Ti6CN3 (P21/m, #11)
functional: DFT (PBEsol)
bulk modulus: 221 GPa

GaAlTe3 (Cc, #9)
functional: PET-OMat-S (machine-learned potential)
bulk modulus: 22 GPa